Calculations on the etch step Cl(g) → Cl (on the site's own Si), with the surface's Si-Si and Si-Si (the named bond) parted, and Si-Cl formed (the first reaction of Cl• near the Si-Si back bond of (*Si)2SiCl2; once the site has reacted with 1 Cl2) on Si(111), with one Cl on each top Si atom (1.15 nm² cell) with rev-vdW-DF2//r2SCAN+rVV10 (remark: not checked against measurements; an adsorbed atom starts beneath the surface; includes the strain of a crowded layer; without the halogen atom's spin-orbit coupling) yield an adsorption energy before reaction (negative if bound) of -0.52 eV.
With PBEsol on HSE06 geometries, we obtain for P(Si)-Sc(Si) in 4H-SiC (4H polytype, charge +1, spin 1/2, on the quasi-cubic site of Si and the quasi-cubic site of Si, about C1 symmetry, nucleus: Si with 4 C at 1.87 to 1.88 Å, 1.87 Å from the atom with the most spin) a net spin on the atom (in its Voronoi cell) of 0.006 electrons.
With PBEsol ΔSCF on r2SCAN geometries, we obtain for an O atom (bonded to 4 Hf at 2.11 to 2.32 Å; 2.5 Å from the defect's centre; 3.5 Å into the amorphous HfO2 from the electrode's outer plane) at H on O's site (1.3 Å outside the electrode's outer plane) in a stack of amorphous HfO2 capacitor with W(110) electrodes and 6.2 excess O atoms per nm² (remark: atoms' shifts narrowly missed their lab check; one small model of the interface; the stack has a lower, rebuilt form) a core-level O 1s binding-energy shift (relative to the same atom without the defect) of 0.06 eV, an initial-state part of the O 1s shift (relative to the same atom without the defect) of 0.16 eV and a final-state (screening) part of the O 1s shift (relative to the same atom without the defect) of -0.10 eV.
With r²SCAN, we obtain for P(In)-P(In) in ZB InP (minimum-energy configuration at every charge state) a relaxation volume (charge -2, Fermi level at the valence band top) of -11.9 Å³, a relaxation volume (charge -2, Fermi level at the conduction band bottom) of -39.3 Å³, a slope of the formation energy with tensile biaxial strain in the (001) plane (charge -2, Fermi level at the valence band top, minimum over orientations) of -30 meV/%, a slope of the formation energy with tensile biaxial strain in the (001) plane (charge -2, Fermi level at the valence band top, maximum over orientations) of 190 meV/%, a slope of the formation energy with tensile strain under uniaxial stress along [110] (charge -2, Fermi level at the valence band top, minimum over orientations) of -34 meV/% and a slope of the formation energy with tensile strain under uniaxial stress along [110] (charge -2, Fermi level at the valence band top, maximum over orientations) of 117 meV/%.
With LAK with a full core hole on r2SCAN geometries, we obtain for a random O atom in a-InGaZnO (In:Ga:Zn = 2:1:1) (no defects) (remark: such values missed their lab check; a learned potential made the glass) a centroid of the O K-edge absorption (over 528 to 548 eV, with 1 eV broadening, calibrated to ZnO's measured peak, mean over the 4 sites where it's bonded to 1 In, 2 Ga and 1 Zn) of 538.60 eV and a centroid of the O K-edge absorption (over 528 to 548 eV, with 1 eV broadening, calibrated to ZnO's measured peak, mean over the 5 sites where it's bonded to 1 In, 1 Ga and 1 Zn) of 538.42 eV.
With r2SCAN+rVV10, we obtain for the reaction B-N + CH3OH → B-OCH3 + H-N of one molecule with one B-N bond in amorphous Si28B24N54C8H10 cell representing SiBCN with 8 at.% H (at one 1.45 Å bond picked for a low transition state, with the attacked B bonded to 3 N, and the leaving N to 1 H and 2 B at angles of 104° and 118° to the bond, at the transition state) (remark: the glass is a bond-switching model; the attacked bond doesn't fully break) a Bader charge of the attacked B of 2.30 e, a Bader charge of the leaving N of -1.95 e, a Bader charge of the molecule's O of -1.29 e and a Bader charge of the transferred H of 0.59 e.
With LAK on r2SCAN geometries, we obtain for a Zn atom (bonded to 4 O; 3.94 Å from the defect) at two interstitial H from a split H2 (charge 0; as one H on metal and a hydroxyl; the metals nearest to either H are Zn at 1.6 Å, Zn at 1.7 Å, Zn at 2.5 Å, Zn at 2.5 Å and In at 2.7 Å) in amorphous In-Zn oxide (In:Zn = 1:3) (remark: such values missed their lab check; a learned potential made the glass; includes a lasting rearrangement of the glass) a quadrupole coupling C_Q of ⁶⁷Zn of -19.4 MHz.
With rev-vdW-DF2, we obtain for an ordered monolayer of the amine C10H6F17N (R-NH2 → RNH2*, R = 1H,1H,2H,2H-perfluorodecyl) on bare Pt(111) substrate (areal density 3 nm⁻², 1-molecule supercell) (remark: this kind of calculation missed its lab check) a monolayer thickness (from the uncoated surface's top atom to the molecules', not counting H) of 11.9 Å.
Calculations on diffusion of the interstitial C along the coincidence interface of tetragonal MoSi2(110) with N-terminated WC-type TaN(0001) (matched at 4:9 surface cells, rotated by 0.1°, TaN strained by 2.8% and 2.5%) with r²SCAN (remark: this method missed its lab check; an idealized interface; metastable, as the host can rebuild around the defect; some host atoms leave their sites in the lowest form) yield a segregation energy from the same defect in bulk MoSi2 (negative if bound) of -3.40 eV.
With BEEF-vdW on rev-vdW-DF2 geometries, we obtain for an ordered monolayer of the sulfonic acid C12H26O3S (R-SO3H → RSO3* + H*, R = dodecyl, H* on a surface anion) on bare rutile GeO2(110) (remark: not checked against measurements; sensitive to the slab's thickness; a small difference, which magnifies errors) a reaction energy per added molecule (on going from 2.80 to 3.74 per nm², negative if favourable) of -0.8 eV.
With binary-encounter-Bethe (BEB) theory on G0W0 levels//ωB97X-D3(BJ), we obtain for gaseous ZrO(OH)2 (name: dihydroxooxozirconium) (remark: not checked against measurements) a total electron-impact ionization cross section at 12 eV of 0.296 Å², a total electron-impact ionization cross section at 15 eV of 1.66 Å², a total electron-impact ionization cross section at 20 eV of 3.86 Å², a total electron-impact ionization cross section at 30 eV of 6.83 Å², a total electron-impact ionization cross section at 50 eV of 9.63 Å² and a total electron-impact ionization cross section at 70 eV of 10.5 Å².
Calculations on an N atom (bonded to 3 Si at 1.70 to 1.85 Å; 1.9 Å from the defect's centre; 3.6 Å into the amorphous Si3N4 from the interface at the N face (000-1) of GaN) at a Si dangling bond (backed by three N) (charge -1; 5.2 Å into the amorphous Si3N4 from the interface at the N face (000-1) of GaN) in a stack of Si3N4 on polar GaN surfaces with PBEsol ΔSCF on HSE06 geometries (remark: atoms' shifts narrowly missed their lab check; one small model of the interface; includes this model's interface dipole) yield a core-level N 1s binding-energy shift (relative to the mean line inside the GaN without the defect) of -1.27 eV, an initial-state part of the N 1s shift (relative to the mean line inside the GaN without the defect) of -1.88 eV and a final-state (screening) part of the N 1s shift (relative to the mean line inside the GaN without the defect) of 0.61 eV.
Calculations on Ta on Pb's site in rock-salt PbSe in Fm-3m with HSE06 (remark: a further charge may be stable; this method missed its lab check) yield a highest stable charge of 3 e and a lowest stable charge of 0.00 e.
With RPBE on rescaled rev-vdW-DF2 geometries, we obtain for outward diffusion of F at the Al-terminated γ-TiAl(110) surface (indices of the four-atom cell, the most weakly bound atom of an adsorbed layer of 4.4 F atoms/nm² (3 per cell), with the others left on the surface, from its most stable site 2.15 to 5 Å deep to that up to 2.15 Å deep) (remark: not checked against measurements; not the effective barrier, as the route passes a lower minimum that would trap the atom) an energy of the saddle point relative to the starting site (without zero-point energy) of 0.36 eV.
With RPBE on r2SCAN geometries, we obtain for Re diffusion by exchange with a vacancy in hexagonal Ta2AlC in P63/mmc, #194 (on the Al sublattice, in a pair with one Al vacancy) (remark: the same calculation in r2SCAN missed its lab check) an activation energy of diffusion at a fixed vacancy concentration of 1.30 eV.
Calculations on the F_O defect in a-In-Ga-Zn-O with a cation ratio of In:Ga:Zn = 10:1:1 (at an O site with original bond lengths of 1.86 and 1.87 Å (Ga–O) and 1.97 Å (Zn–O)) with HSE06 (relaxed in HSE06) (remark: a learned potential made the glass; not checked against measurements; one site in one model; includes a lasting rearrangement of the glass) yield a Fermi level, counted upwards from the conduction band minimum, at which the ion takes two electrons and parts into a neutral O vacancy and a distant ion (charge +1) of 1.31 eV.
Calculations on an H atom (of a hydroxyl; nearest O at 0.981 and 2.53 Å; its O has Zn at 2.08 Å (which has 5 O), In at 2.17 Å (6 O), In at 2.32 Å (6 O)) at interstitial H (charge -1; as a hydroxyl; nearest metals In at 2.2 Å, In at 2.5 Å, Zn at 2.5 Å, In at 2.9 Å and Zn at 3.2 Å) in a-InZnO (In:Zn = 2:1) with HSE06 on r2SCAN geometries (remark: such values missed their lab check, which had only other elements; a learned potential made the glass; it may ionize in a larger cell; metals trap two of the electrons, and in HSE06 such forms are almost never as stable as charge +1) yield a quadrupole coupling C_Q of ²H of 0.263 MHz and a field-gradient asymmetry η of 0.07.
With RPBE//rev-vdW-DF2, we obtain for Mo(CH3C(CH2)(CH3)N)((CH3)3CN) adsorbed on Si-terminated Mo5Si3(110) (remark: the same calculation in rev-vdW-DF2 missed its lab check) a formation energy (against Mo(s), CH4(g), NH3(g) and H2(g)) of 7.88 eV.
Calculations on Pd(Ga) in monoclinic Ga2O3 (at the Ga site with 6 O neighbors (average distance 2.00 Å), spin moment 1 μB in the 0 charge state and 2 μB in the -1 charge state) with HISS (remark: such values missed their lab check) yield a vertical emission energy if radiative (electron capture at charge 0) of 0.41 eV and a vertical photoionization energy (electron release from charge -1) of 3.25 eV.
Calculations on InAlP2 (P-4m2) with Si on 6.25% of the In sites (6.8×10²⁰ cm⁻³) (ordered alloy, periodic array of neutral dopants, at the undoped r2SCAN lattice, no spin-orbit coupling) with r²SCAN (remark: the same calculation in HSE06 missed its lab check) yield a calculated change in the band gap on doping (between the host-like band edges) of -0.029 eV.
Calculations on an O atom (neighbours Ga at 1.80 Å (which has 4 O), Zn at 1.91 Å (4 O), Zn at 1.92 Å (5 O); 3.78 Å from the defect) at an O vacancy (charge 0; the missing O was bonded to 2 Ga and 1 Zn; nearest metals Ga at 1.0 Å, Ga at 2.0 Å, Zn at 2.4 Å, Zn at 3.1 Å and Zn at 3.6 Å) in a-InGaZnO (In:Ga:Zn = 1:3:6) (broadening = 1 eV, energy calibrated to expt. ZnO peak) with r2SCAN with a full core hole (remark: not checked against measurements; a learned potential made the glass) yield a peak cross-section of the O K-edge absorption (1st of 2 peaks) of 1.20 Mb and a peak cross-section of the O K-edge absorption (2nd of 2 peaks) of 0.34 Mb.
Calculations on Re(B) in monoclinic Al7BN8 in Cm, #8 (ordered phase of the alloy) with DD-RSH-CAM yield a highest stable charge of 4 e.
Calculations on an O atom (bonded to 1 Ga and 2 Zn at 1.84 to 1.89 Å) in amorphous Ga-Zn oxide (Ga:Zn = 1:2) (defect-free, quenched sample 7) with r2SCAN with semicore states (remark: such values missed their lab check; a learned potential made the glass) yield a quadrupole coupling C_Q of ¹⁷O of 4.57 MHz.
With PBEsol + non-self-consistent spin-orbit coupling on rescaled r2SCAN geometries, we obtain for a freestanding 1.05 nm thick membrane with (10-11) surface orientation, made of hexagonal Re in P63/mmc, #194 (10-atomic-layer slab, Re-terminated on both sides with an unrelaxed first interlayer spacing of 0.35 Å) a density of states at the Fermi level of 0.834 states/(eV atom).
With rev-vdW-DF2, we obtain for SiH2Cl2* dissociation into SiHCl2* and H* on Si-terminated Mo3Si(110) with 7.4 preadsorbed Br atoms per nm² (slab cell with a surface area of 1.35 nm²) (remark: this method missed its lab check on clean surfaces' barriers; the saddle has no imaginary mode on a rigid slab; the layer rearranges into a higher form than its reference, and a lower one may exist) an activation barrier from the adsorbed reactant of 1.07 eV and an energy of the transition state relative to the gas-phase reactant of 0.76 eV.
Calculations on Mg on Si's site next to P on Si's site in β-Si3N4 in P63/m (charge +1, spin 1, about C1 symmetry, nucleus: Si with 4 N at 1.71 to 1.74 Å, 4.57 Å from the atom with the most spin) with PBEsol on HSE06 geometries yield a net spin on the atom (in its Voronoi cell) of 0.000 electrons.
Calculations on Zr(Al)-Vac(N) in wurtzite AlN (charge +1, spin 1/2, about Cs symmetry, nucleus: Al with 4 N at 1.89 to 1.90 Å, 3.19 Å from the atom with the most spin) with HSE06 yield a quadrupole coupling eQVzz/h of ²⁷Al of 1.22 MHz, a field-gradient asymmetry η of 0.57, a net spin on the atom (in its Voronoi cell) of 0.032 electrons, a net s spin on the atom (in its PAW sphere) of 0.001 electrons, a net p spin on the atom (in its PAW sphere) of 0.001 electrons and a net d spin on the atom (in its PAW sphere) of 0.005 electrons.
With HSE06 on r2SCAN+rVV10 geometries, we obtain for cubic zinc-blende AlN with 12.5% of the cations substituted by Be and 12.5% by Sn (fully relaxed, single Al36Be6Sn6N48 SQS) (remark: this method missed its lab check) a calculated band gap (counting any defect levels) of 3.8 eV.
With transition-state theory on r2SCAN+rVV10, we obtain for the reaction O-H* + SiH(NMe2)3 → O-SiH(NMe2)2* + HNMe2 (first ligand exchange) on Ge(100)-(2×1) with 0.5 ML OH and 0.5 ML H, one of each per dimer, every OH on the same side of the dimer row (in-plane supercell area 1.28 nm²) (remark: this method missed its lab check on barriers) a log10 of the rate constant of crossing the barrier in s⁻¹ (from the adsorbed state, 100 °C) of 3.7, a log10 of the rate constant of crossing the barrier in s⁻¹ (from the adsorbed state, 200 °C) of 5.6, a log10 of the rate constant of crossing the barrier in s⁻¹ (from the adsorbed state, 300 °C) of 6.8 and a log10 of the rate constant of crossing the barrier in s⁻¹ (from the adsorbed state, 400 °C) of 7.6.
With rev-vdW-DF2, we obtain for Cl-precovered Ru(0001) (5.9 Cl per nm²) with adsorbed SiH(CH3)3 (slab cell with a surface area of 1.02 nm²) a shortest bond from adsorbate H to surface Ru of 1.88 Å, a C-Si bond length within the adsorbate of 1.86 Å and a Si-H bond length within the adsorbate of 1.59 Å.
With HISS, we obtain for Vac(Ge)-Vac(Ge) in zincblende SiGe in F-43m, #216 (chemically ordered alloy, total spin moment of 0 μ_B in the 0 charge state and 1 μ_B in the -1 charge state) (remark: the same atoms are lower as another defect; the spin is unsure; may be a broken-symmetry spin state; such values missed their lab check) an emission width at 0 K (electron capture at charge 0) of 0.15 eV and an emission width at 0 K (hole capture at charge -1) of 0.14 eV.
Calculations on the aqueous cleavage of the Si-O bond of Si(OSi(OH)3)2F-OSi(OH)3 (a cluster model of SiO2) by OH⁻ (with 3 extra explicit water molecules and 1 M etchant, via an associative route other than the lowest route identified) with ωB97M-V/C-PCM//B3LYP-D4 (remark: this method missed its lab check) yield a Gibbs energy barrier at 25 °C (largest rise from the reactants or any minimum reached first) of 59.2 kJ/mol.